Simulation summary

At the r2SCAN+rVV10 level, Hf2ReS3Se2Te in Cm shows a calculated band gap E_g of 0.00 eV.
At the rSCAN level, Cu2ZnSnSe4 in I-42m, #121 shows a calculated width of the largest electronic gap close to E_F of 0.310 eV and a calculated energy of the lowest unoccupied state relative to the highest occupied state of 0.000 eV. Experiment gives Cu2ZnSnSe4 (I-4) a band gap of 1.0 eV (direct).
At the PBEsol level, Ba5Ca in Amm2 shows a mean atomic volume of 54.4 Å³ per atom.
According to PBEsol+SOC, PrTeCl in P4/nmm, #129 has a largest atomic spin magnetic moment of 1.930 Bohr magnetons and a largest absolute orbital contribution to an atom's magnetic moment of 1.568 Bohr magnetons.
According to HSE06, a Te_Br center (next to 3 Pb) in a sheet of CaPb2Br6 (1 in 18) has a calculated width of the largest electronic gap close to E_F of 2.342 eV, a calculated energy of the lowest unoccupied state relative to the highest occupied state of 1.042 eV, a total magnetic moment per cell of 1 Bohr magnetons and a largest atomic spin magnetic moment of 0.568 Bohr magnetons.
At the r2SCAN level, the GaAl2PSb2 (010) surface in Cm, #8 (8.4 Å film) shows a calculated minimum direct band gap of 1.314 eV.
At the PET-OMat-S (machine-learned potential) level, NiAgBi2 in P-3m1, #164 shows a second-order elastic constant C44 of 29.89 GPa, a ν_H of 0.334, a polycrystalline longitudinal sound velocity of 3.030 km/s, a transverse wave speed c_T in a polycrystalline solid of 1.513 km/s and a Debye temperature from elastic constants of 177.2 K.
At the PBEsol+DMFT level, a Ni_i^{0} center in PdNiIn4 in Fmmm, #69 (24-atom cell) shows a largest local d moment surviving at long times in the paramagnet of 0.047 Bohr magnetons and a highest instantaneous on-site magnetic moment of the d electrons of 0.954 Bohr magnetons.
According to HSE12s, an ultrathin sheet of Pt4S3Se5 in Pm, #6 (1 layer) has a calculated band gap E_g of 2.06 eV.
At the HSE06 level, a Tl_Al center (site 1 of 3) in Sr2MgAu3Al4 in C222, #21 (1 in 12) shows a substitution energy E_sub of 0.90 eV.
At the r2SCAN level, W5Cr in C2/m, #12 shows a calculated band gap E_g of 0.00 eV.
At the r2SCAN level, HgZn3SSe3 in Cm shows an electron effective mass of 0.10 mₑ.